Calculations on CF₃ on Ru(0001) with optB88-vdW//rev-vdW-DF2 (remark: the same calculation in rev-vdW-DF2 missed its lab check) yield a formation energy relative to HF(g), CH₄(g) and H₂(g) of 2.00 eV.
With r2SCAN+rVV10//rev-vdW-DF2, we obtain for NH on Ir(211) (remark: the same calculation in rev-vdW-DF2 missed its lab check) a reaction energy of formation from gaseous NH₃ and gaseous H₂ of -0.44 eV.
Calculations on Ti(CH2)(CH3)Cp2 adsorbed on Si-terminated C54-TiSi2(111) with r2SCAN+rVV10//rev-vdW-DF2 (remark: the same calculation in rev-vdW-DF2 missed its lab check) yield an E_form (ref. Ti(s), CH₄(g), H₂(g)) of 11.75 eV.
Calculations on O vacancy in the vicinity of the a-InGa₃Zn₂O₈/a-HfO₂ interface (2.5 Å into the amorphous InGa3Zn2O8 from interface 1, at a site bonded to 2 Ga + 1 In, Fermi level at the VBM of amorphous InGa3Zn2O8, against O2 molecules) with r2SCAN meta-GGA (remark: one site in one model; includes a wider rearrangement of the stack; a lower structure may be missing; not checked against measurements) yield a formation energy of the +2 charge state of -0.38 eV.
Calculations on Mo(NH2)(HF) adsorbed on Mo/N-terminated β-Mo2N(001) with RPBE//rev-vdW-DF2 (remark: the same calculation in rev-vdW-DF2 missed its lab check; some starts fell apart, so it may be short-lived) yield a formation energy relative to Mo(s), HF(g), NH₃(g) and H₂(g) of 0.76 eV.
With RPBE//rev-vdW-DF2, we obtain for adsorbed Al(Me-amd)(C₂H₅) on NiAl(110) with Al/Ni termination (Me-amd: N,N'-dimethylacetamidinate) (remark: the same calculation in rev-vdW-DF2 missed its lab check) a formation energy relative to Al(s), CH₄(g), NH₃(g) and H₂(g) of 5.71 eV.
With HSE06 hybrid DFT, we obtain for interstitial H atom in the vicinity of the a-HfO₂/a-Al₂O₃ interface (4.6 Å into the amorphous Al2O3 from interface 2, bonded to 1 O at charge +1, bonded to 2 Al at charge -1, Fermi level at the VBM of amorphous HfO2, against H2 molecules) (remark: one site in one model; not checked against measurements) a formation energy of the +1 charge state of -2.82 eV, a formation energy of the 0 charge state of 2.48 eV and a formation energy of the -1 charge state of 4.69 eV.
With r2SCAN+rVV10//rev-vdW-DF2, we obtain for OBO on Rh(111) (remark: the same calculation in rev-vdW-DF2 missed its lab check; the slab's lower magnetic state isn't used) a formation energy relative to H₂O(g), BH₃(g) and H₂(g) of -2.54 eV.
With optB88-vdW//rev-vdW-DF2, we obtain for Al(CH3)F adsorbed on Al/Ir-terminated IrAl(110) (remark: the same calculation in rev-vdW-DF2 missed its lab check) a formation energy relative to Al(s), CH₄(g), HF(g) and H₂(g) of -2.98 eV.
With r2SCAN+rVV10//rev-vdW-DF2, we obtain for NH₂* on CO-precovered Mo(110), 7.1 CO nm⁻² (1.12 nm² cell) (remark: the same calculation in rev-vdW-DF2 missed its lab check on clean surfaces) a reaction energy of formation from gaseous NH₃ and gaseous H₂ of -1.36 eV and a ΔΔE_ads vs. clean surface (positive = weaker binding) of -0.06 eV.
With optB88-vdW//rev-vdW-DF2, we obtain for Al(CH₃)₃Cl adsorbate on the aluminum-terminated (001) face of θ-CuAl₂ (remark: the same calculation in rev-vdW-DF2 missed its lab check; some starts fell apart, so it may be short-lived) a formation energy relative to Al(s), CH₄(g), HCl(g) and H₂(g) of -0.81 eV.
With HSE06 (relaxed in HSE06), we obtain for substitutional F on the O site in amorphous In-Zn-O (In:Zn = 1:3) (at an O site originally bonded to Zn at 1.96 Å, Zn at 1.96 Å, Zn at 1.99 Å, In at 2.18 Å, Fermi level at the conduction band minimum, against ½F2 and ½O2) (remark: a learned potential made the glass; not checked against measurements; one site in one model; may include the glass's own relaxation) an energy required to form the defect in charge state +1 of -1.19 eV and an energy required to form the defect in charge state -1 of 1.88 eV.
Calculations on one F atom replacing one O atom in amorphous In-Ga-Zn oxide (In:Ga:Zn atomic ratio 1:4:1) (at an O site originally bonded to Ga at 1.81 Å, Ga at 1.93 Å, Ga at 1.94 Å, Fermi level at the conduction band minimum, against ½F2 and ½O2) with HSE06 (relaxed in HSE06) (remark: a learned potential made the glass; not checked against measurements; one site in one model; the ion has left its site, so it's more like an interstitial near a neutral vacancy) yield an energy required to form the defect in charge state -1 of 0.72 eV.
With r2SCAN+rVV10//rev-vdW-DF2, we obtain for H* on Si-precovered, Co/Si-terminated CoSi(100) (16.2 Si*/nm²) (1.17 nm² cell) (remark: the same calculation in rev-vdW-DF2 missed its lab check on clean surfaces; the surface itself rearranges; the layer rearranges into a lower form than its reference; the layer is metastable; the slab's lower magnetic state isn't used) a ΔE_form, H₂(g) reference of -1.12 eV and a ΔΔE_ads vs. clean surface (positive = weaker binding) of -0.84 eV.
Calculations on adsorbed BOCH(CH₂N(CH₃)₂)(CH₃) on the (111) surface of copper with rev-vdW-DF2 (remark: this method missed its lab check) yield a formation energy with respect to gaseous BH₃, H₂O, CH₄, NH₃ and H₂ of 2.48 eV.
Calculations on substitutional F on the O site in amorphous In-Zn-O (In:Zn = 5:1) (at an O site originally bonded to Zn at 2.04 Å, In at 2.27 Å, In at 2.32 Å, In at 2.43 Å, In at 2.53 Å, Fermi level at the conduction band minimum, against ½F2 and ½O2) with r2SCAN meta-GGA (remark: a learned potential made the glass; not checked against measurements; one site in one model) yield an energy required to form the defect in charge state +1 of -1.87 eV.
Calculations on CH₃CH/t-WSi₂(112) (Si-terminated) with rev-vdW-DF2 (remark: this method missed its lab check; the surface itself rearranges) yield a reaction energy of formation from gaseous CH₄ and gaseous H₂ of 1.11 eV.
Calculations on interstitial F in amorphous InGaZnO4 (at a site where it rests at charge -1 as a fluoride ion, with F bonded to Zn at 1.95 Å, Ga at 2.06 Å, Zn at 2.43 Å, Fermi level at the conduction band minimum, against ½F2) with HISS (remark: a learned potential made the glass; not checked against measurements; one site in one model; includes a lasting rearrangement of the glass) yield an energy required to form the defect in charge state -1 of -3.73 eV.
Calculations on C2/RhSi(011) (MnP-type, Si-terminated, axes b < a < c) with RPBE//rev-vdW-DF2 (remark: the same calculation in rev-vdW-DF2 missed its lab check) yield a reaction energy of formation from gaseous CH₄ and gaseous H₂ of 5.00 eV.
With r2SCAN meta-GGA, we obtain for an interstitial H atom near the interface of Al₂O₃ with GaN(0001) (5.1 Å into the amorphous Al2O3 from interface 1, the Ga face, (0001), of GaN against Al2O3, bonded to 1 O at charge +1, bonded to 1 Al at charge -1, Fermi level at the VBM of GaN, against H2 molecules) (remark: one site in one model; includes a wider rearrangement of the stack; not checked against measurements) a formation energy of the +1 charge state of -2.08 eV.
With optB88-vdW//rev-vdW-DF2, we obtain for Pt(acac) adsorbed on Si-terminated PtSi(011) (axes b < a < c) (acac: acetylacetonate) (remark: the same calculation in rev-vdW-DF2 missed its lab check) a formation energy relative to Pt(s), CH₄(g), H₂O(g) and H₂(g) of 3.27 eV.
Calculations on SiN adsorbed on the Al/Rh-terminated RhAl(110) surface with RPBE//rev-vdW-DF2 (remark: the same calculation in rev-vdW-DF2 missed its lab check) yield a formation energy relative to NH₃(g), SiH₄(g) and H₂(g) of 0.62 eV.
With RPBE//rev-vdW-DF2, we obtain for CHCHCHCHCHC on Co(0001) (remark: the same calculation in rev-vdW-DF2 missed its lab check) a reaction energy of formation from gaseous CH₄ and gaseous H₂ of 8.36 eV.
Calculations on interstitial O in amorphous In2O3 (at a site where it rests at charge 0 as a peroxide ion, with O bonded to In at 2.13 Å, In at 2.21 Å, and O bonded to In at 2.18 Å, In at 2.28 Å, Fermi level at the conduction band minimum, against ½O2) with HSE06 (relaxed in HSE06) (remark: a learned potential made the glass; not checked against measurements, and a related check on crystals missed; one site in one model) yield an energy required to form the defect in charge state 0 of 0.67 eV, an energy required to form the defect in charge state -1 of 0.76 eV and an energy required to form the defect in charge state -2 of -0.05 eV.